Calculated properties

[r2SCAN+rVV10] freestanding (101)-oriented ZrO2 thin film 8 cation layers thick, cut from the ferroelectric orthorhombic Pca2_1 phase, P along [001], double-sided H2O adsorption (1 per face) with 1 H⁺ removed at P+ and re-adsorbed at P−, all per 37 Å² cell (remark: not checked against measurements): average M–O_2c bond length on the positive polar face = 2.03 Å, mean net Bader charge of O coordinated to 2 metal atoms at the positive polar face = -1.28 e, average M–O_3c bond length on the positive polar face = 2.18 Å, mean net Bader charge of O coordinated to 3 metal atoms at the positive polar face = -1.33 e, average cation–OH bond length for 2-fold coordinated OH on the positive polar surface = 2.23 Å, avg. Bader partial charge of OH (bound to 2 cations, positive polar surface) = -0.71 e
[r2SCAN+rVV10] freestanding (001)-oriented Hf0.5Zr0.5O2 thin film 6 cation layers thick, cut from the ferroelectric orthorhombic Pca2_1 phase, polar axis along c, alternating Hf/Zr layers, 3 OH⁻ added to the positive face and 3 H⁺ to the negative face per 1×2 cell (53 Å²) (remark: not checked against measurements): mean bond length of oxygen with 2 cation neighbours on the negatively polarised face = 2.00 Å, mean Bader charge on O atoms coordinated to 2 cations on the negatively poled surface = -1.27 e, mean bond length of oxygen with 3 cation neighbours on the negatively polarised face = 2.15 Å, mean Bader charge on O atoms coordinated to 3 cations on the negatively poled surface = -1.33 e, mean bond length of oxygen with 4 cation neighbours on the negatively polarised face = 2.18 Å, mean Bader charge on O atoms coordinated to 4 cations on the negatively poled surface = -1.34 e
[r2SCAN+rVV10] freestanding (101)-oriented HfO2 thin film 8 cation layers thick, cut from the ferroelectric orthorhombic Pca2_1 phase, biaxially strained by -3%, bare surfaces, polar axis [001], surface polarity assigned as cut (remark: not checked against measurements; the film left that phase as it relaxed, and what it became depends on the search): average M–O_2c bond length on the positive polar face = 2.03 Å, mean net Bader charge of O coordinated to 2 metal atoms at the positive polar face = -1.27 e, average M–O_3c bond length on the positive polar face = 2.14 Å, mean net Bader charge of O coordinated to 3 metal atoms at the positive polar face = -1.31 e